DFT results

- Mg6CdZnO8 (C2/m), +2.25% uniaxial strain along [100], other dimensions held: vdW-DF calculated smallest direct gap 2.408 eV
- In₃Al₅N₈ (P3m1, #156), sheared by +2.25% between the [11̄00] and [0001] axes: PBE0@PBE calculated smallest direct gap 2.111 eV
- Mg₂ZnO₃ (P3̄m1, #164), uniaxial strain ∥ [0001]: -3%: GW (G0W0@PBE) calculated smallest direct gap 5.350 eV
- BaPbZr₂O₆ (P4/mmm, #123): PBE calculated smallest direct gap 3.371 eV
- HfZrO₄ (P2₁/m, #11): WC calculated smallest direct gap 4.180 eV
- pyrite-type SnO₂: HSE06 calculated smallest direct gap 2.098 eV [expt.: SnO2 (P42/mnm): band gap = 3.6 eV (bulk)]
- Hf₃SiO₈ (P2/m, #10), at p = 3 GPa: PBE0@PBE calculated smallest direct gap 5.599 eV
- InGa5P3As3 (Pm), -4.5% uniaxial strain along [100]: HSE06@PBE calculated smallest direct gap 1.457 eV